DFT results

When hydroxylated m-HfO2 (-111) surface, terminal OH density 2.3 nm⁻² and bridging OH density 2.3 nm⁻², following replacement of 0.8 OH nm⁻² by Cl (in-plane supercell area: 1.31 nm2) is calculated with r²SCAN+rVV10, the shift of the vacuum level from the unmodified surface (against the potential deep in the slab) is -0.21 eV. We ran PBE0-D3(BJ)//ωB97X-D3(BJ) on the gas-phase dissociative electron attachment e⁻ + Hf(NMe2)3(OiPr) → Hf(NMe2)2(OiPr) + NMe2⁻ (remark: not checked against measurements) and found that its thermochemical threshold energy at 0 K is 3.51 eV. We ran RPBE//r²SCAN+rVV10 on TiN(111), with a full layer of O in the places of the next N, after adsorbing 3.2 Cl per nm² (0.93 nm² cell) (remark: a rebuilt layer, which a real surface needn't reach) and found that its work function is 5.67 eV and its change in work function from the unmodified surface is 0.30 eV. When aqueous-phase Si–N bond breaking by HF in silicon nitride modeled by the Si(NH2)(OH)2-NH2 cluster (3 additional explicit water molecules, 1 M etchant, associative mechanism) is calculated with r²SCAN-D4/SMD//B3LYP-D4 (remark: this method missed its lab check; the change with temperature is unreliable; ωB97M-V's Si-N barriers are far below those from measured etch rates), the log10 of the Eyring rate per bond in s⁻¹ (80 °C, 1 mol/L of etchant) is 8.9. We ran B3LYP-D4/C-PCM on the first transition state in the aqueous cleavage of the Si-O bond of Si(OH)3-OGa(OH)2(H2O) (a cluster model of a silicate of Ga) by OH⁻ (3 further explicit waters, etchant at 1 mol/L, associative path; at this point: Si-O forms and 2 H transfers) and found that its Si-O distance (bond to the leaving group) is 1.678 Å, its magnitude of the imaginary frequency is 296 cm-1, its Si-O distance (forming bond) is 1.867 Å and its angle between the forming bond and the bond to the leaving group is 89 degrees. When gaseous Sn(NEtMe)3 (name: tris(ethylmethylamido)tin) is calculated with ωB97X-D3(BJ), the Sn-N distance (center to ligand) is 2.045 Å, the smallest N-Sn-N angle is 102 degrees and the largest N-Sn-N angle is 105 degrees. When the gas-phase reaction BH2F → BHF + H is calculated with r²SCAN-D4//PBE0-D3(BJ) (remark: not checked against measurements), the reaction enthalpy at 298 K is 416.4 kJ/mol. When C40 TaSi2 (P6222) is calculated with PBEsol + Boltzmann transport (remark: the same calculation in r2SCAN missed its lab check), the phonon-limited resistivity at 373 K (along a) is 52.9 μΩ cm, the phonon-limited resistivity at 373 K (along c) is 29.6 μΩ cm and the phonon-limited resistivity at 373 K (averaged over directions) is 41.9 μΩ cm. When the reaction [C2F3O2]* + Hf(NMe2)4 → NMe2* + [C2F3O2]Hf(NMe2)3* (Hf(NMe2)4 = tetrakis(dimethylamido)hafnium) at a full inhibitor layer of CF3COOH (bound by CF3COOH → C2O2F3* + ½ H2; 6.3 per nm²), less one molecule per cell, on clean Ru(0001) surface (1.57 nm² periodic slab model) is calculated with optB88-vdW//r²SCAN+rVV10 (remark: not checked against measurements; from a constrained structure, not a true saddle), the transition-state energy (relative to the separated reactants) is 0.76 eV. We ran PBEsol on the band of the antisymmetric Si-H stretch of SiH2 bonded to Ge and Si (one mode per cell) at the reacting site after the step Si2H6(g) → Si2H5* + H* (at the two atoms of one dimer (bare Si and bare Ge)) on otherwise H-covered Si(001)-2×1 (2.4 nm² cell) (remark: not checked against measurements; the product may have lower forms; rough, from few k-points) and found that its infrared intensity (per cell, summed over both in-plane directions) is 33 km/mol. When the reaction CoH(tmeda)Cl* → Co(tmeda)Cl* + H* on Al/Co-terminated CoAl(110) (tmeda: tetramethylethylenediamine) is calculated with harmonic transition-state theory on r²SCAN+rVV10//rev-vdW-DF2 (remark: the same calculation in rev-vdW-DF2 missed its lab check on barriers; the energy of spin polarization is rev-vdW-DF2's; may be too high, as its change with spin is borrowed; the slab's lower magnetic state isn't used), the log10 of the backward rate constant in s⁻¹ (300 °C, per site at unit coverages) is 10.3. We ran ωB97M-V without VV10//ωB97X-D3(BJ) on gaseous NHMe (name: methylaminyl radical) and found that its dipole moment is 1.99 D. When the transition state of the gas-phase protolysis Pt(CH3)2(cod) + HI → Pt(CH3)(cod)I + CH4 (singlet path; cod: 1,5-cyclooctadiene) is calculated with ωB97X-D3(BJ), the H-C distance (forming bond) is 1.48 Å and the H-C Mayer bond order (forming bond) is 0.32. We ran transition-state theory on HSE06-D3(BJ)//r²SCAN+rVV10 on the etch step (*O)3Si(OH) + HF(g) + MeOH(g) → (*O)3SiF + CH3OH(g) + H2O(g) (HF replacing OH, with MeOH as the proton's relay) on amorphous SiO2 slab with an areal density of 4.1 OH per nm² (at one SiO₄ unit with initial-state Si–O distances of 1.59, 1.61, 1.64 and 1.65 Å, lateral cell area 1.45 nm²) (remark: r2SCAN+rVV10 missed its lab check on barriers; one patch of a glass that a learned potential made; one site of one small amorphous model; the products lie above the transition state; the surface is metastable, as it has a lower form) and found that its log10 of the rate constant of crossing the barrier in s⁻¹ (from the adsorbed state, 25 °C) is -6.8, its log10 of the rate constant of crossing the barrier in s⁻¹ (from the adsorbed state, 250 °C) is 1.2 and its log10 of the rate constant of crossing the barrier in s⁻¹ (from the adsorbed state, 600 °C) is 5.5. We ran ωB97M-V//ωB97X-D3(BJ) on the gas-phase ion-pair formation e⁻ + SiMe(OH) → Si(OH)⁺ + CH3⁻ + e⁻ (remark: not checked against measurements) and found that its thermochemical threshold energy at 0 K is 9.60 eV. We ran ωB97X-D3(BJ) on gaseous TiCl4⁺ (doublet, cation of: titanium tetrachloride) and found that its shortest Ti-Cl distance (center to ligand) is 2.100 Å, its longest Ti-Cl distance (center to ligand) is 2.239 Å, its smallest Cl-Ti-Cl angle is 73 degrees and its largest Cl-Ti-Cl angle is 116 degrees. We ran DD-PBE0 on HSE06 geometries on the C-vacancy pair (C_{N}–Va_{N}) in beta-silicon nitride (P6_3/m) (charge -1, spin 1/2, on the N site with 3 Si at a mean 1.73 Å and the N site with 3 Si at a mean 1.74 Å, about Cs symmetry, nucleus: Si with 3 N at 1.75 to 1.77 Å, with the most spin) and found that its net spin on the atom (in its Voronoi cell) is 0.429 electrons. We ran r²SCAN + Boltzmann transport with a constant relaxation time on B2 CaCd (r2SCAN-optimized geometry) (remark: this method missed its lab check on Hall coefficients for a constant mean free path) and found that its ordinary weak-field Hall coefficient at 295 K (negative if electron-like) is -0.045 ×10⁻¹⁰ m³/C. We ran HSE06 on H-adatom-decorated Zr_W in isolated 1L 2H-WS2 (remark: the same atoms are lower as another defect; such sites, shapes and spins missed their lab check) and found that its distance from the Zr atom to its nearest neighbour, S (charge 0) is 2.50 Å, its Bader charge of the Zr atom (charge 0) is 1.88 e, its distance from the H atom to its nearest neighbour, S (charge 0) is 1.35 Å, its height of the H atom above the sheet's outer atomic plane (charge 0) is 1.25 Å, its Bader charge of the H atom (charge 0) is 0.08 e and its net spin moment (charge -1) is 0.0 μB. When a vacant Si site in titanium disilicide (Cmcm) is calculated with r²SCAN + transition-state theory with r²SCAN vibrations (remark: this method missed its lab check on diffusion in compounds), the log10 of the defect's own diffusion coefficient in cm²/s at 300 °C (along b) is -16.5. We ran scalar-relativistic PBE0 on a single gas-phase pair of neutral P and La atoms (lowest potential curve found, separated-atom asymptote set to zero) (remark: not checked against measurements) and found that its interaction energy (2 Å apart) is -2.321 eV and its interaction energy (2.2 Å apart) is -3.819 eV. We ran HSE06 on Ti in an interstitial position in alpha-alumina (R-3c) (remark: a lower state may be missing; the guest may have taken a host atom's site; less sure for a partly filled d or f shell; the host's gap may be too narrow; this method missed its lab check) and found that its transition level above valence band (+4/+3) is 2.79 eV, its transition level below conduction band (+4/+3) is 5.32 eV, its transition level above valence band (+3/+2) is 4.99 eV and its transition level below conduction band (+3/+2) is 3.12 eV. We ran ωB97M(2)//PBE0-D3(BJ) on the gas-phase reaction GaH2(NiPr2) → GaH2 + NiPr2 (remark: not checked against measurements) and found that its bond dissociation enthalpy at 298 K is 341.0 kJ/mol. When hydrogen interstitial (H_i) in a-In-Ga-Zn-O with In:Ga:Zn = 4:1:1 (average over samples) is calculated with HSE06 (remark: a learned potential made the glass; not checked against measurements; the RPA puts such levels lower in energy), the transition level below conduction band (+1/-1, between each charge's most stable site, counting only the hydride at -1) is -1.10 eV. We ran r²SCAN + a Boltzmann size-effect model on CaNi2Ge2 (I4/mmm) ((110)-oriented single crystal, current in the (110) plane at 90° to [1-10], completely diffuse boundary scattering at the surfaces) (remark: not checked against measurements; its bulk resistivity comes from a calculation that missed its lab check) and found that its thin-film resistivity at 295 K (5 nm thick) is 23.8 μΩ cm, its thin-film resistivity at 295 K (10 nm thick) is 20.2 μΩ cm and its thin-film resistivity at 295 K (20 nm thick) is 18.2 μΩ cm. We ran RPBE on rescaled PBEsol geometries on a free-standing [2-1-10] nanowire (d = 0.87 nm) of cobalt (P6_3/mmc) (14 atoms per unit cell) and found that its density of states at the Fermi level is 1.13 states/(eV atom). When the gas-phase reaction SeCl2 → SeCl + Cl is calculated with ωB97M(2)//PBE0-D3(BJ), the bond dissociation enthalpy at 298 K is 242.2 kJ/mol. When H at the Ru(0001)/TiN(111) coincidence interface with N-terminated TiN (A = 1.01 nm² per solute, coincidence lattice of 16:13 surface meshes, azimuthal rotation 13.9°, TiN strained by 0.3% and 0.3%) is calculated with RPBE (remark: not checked against measurements; an idealized interface, with no sites tried inside the TiN), the segregation energy from an interstitial site in bulk Ru (negative if bound) (most stable site) is 0.08 eV. When gas-phase abstraction from RuCl4 by SiH3 to form RuCl3 and SiH3Cl is calculated with CCSD(T)//ωB97X-D3(BJ) (remark: the same calculation in ωB97M-V missed its lab check on activation energies; a ground state's spin is unsure; its basis overbinds saddles with such heavy atoms, so the barrier is probably too low), the activation enthalpy at 298 K (from separated reactants, quartet path) is -211.1 kJ/mol. We ran RPBE on iridium (Fm-3m) (sheared along [11-2] on (111) with all other stress components relaxed to a constant 2 GPa hydrostatic tension, stress and strain in excess of their hydrostatic values) (remark: past the first instability in r2SCAN) and found that its true shear stress (at 12.2% shear strain) is 16.8 GPa, its true shear stress (at 14% shear strain) is 17.4 GPa, its true shear stress (at 15% shear strain) is 17.4 GPa and its true shear stress (at 17.5% shear strain) is 16.9 GPa. We ran r²SCAN-D4//ωB97X-D3(BJ) on the gas-phase dissociation AsOBr → AsO + Br (remark: not checked against measurements) and found that its bond dissociation energy at 0 K is 3.02 eV. When a Zn atom (bonded to 4 O; 3.33 Å from the defect) at an O vacancy holding one H (charge -1; as H on metal; the missing O was bonded to 1 Ga and 3 Zn; nearest metals Zn at 1.4 Å, Zn at 1.9 Å, Zn at 2.0 Å, Ga at 2.3 Å and Zn at 3.3 Å) in a-Ga-Zn-O (cation ratio Ga:Zn = 1:5) is calculated with r2SCAN (remark: not checked against measurements; a learned potential made the glass; it may ionize in a larger cell; metals trap two of the electrons, and in HSE06 such forms are almost never as stable as charge +1; without the cell's charged background, about 0.2 eV higher per unit of positive charge; with the core hole its sign may differ), the initial-state Zn 1s binding-energy shift (relative to its element's mean in the defect-free film) is -0.19 eV and the initial-state Zn 1s binding-energy shift (relative to the same atom without the defect) is 0.06 eV.